We ran HSE06-D3(BJ)//r2SCAN+rVV10 on the reaction O-Mo(NtBu)2(NMe2)* + H2O + H2O → O-Mo(NtBu)2(OH)* + HNMe2 + H2O (co-reactant's ligand exchange; following O-H* + Mo(NtBu)2(NMe2)2 → O-Mo(NtBu)2(NMe2)* + HNMe2; the grafted Mo is bonded to one O of the surface) on α-cristobalite SiO2(101) with 4.9 single silanols per nm² (1.63 nm² cell) (remark: r2SCAN+rVV10 missed its lab check on barriers) and found that its activation energy with respect to the adsorbed reactant is 0.06 eV, its TS energy vs. separated reactants is -0.55 eV, its E_a,rev (from adsorbed products) is 0.72 eV and its overall activation energy, largest rise from any state to a later one, with desorption included is 1.53 eV.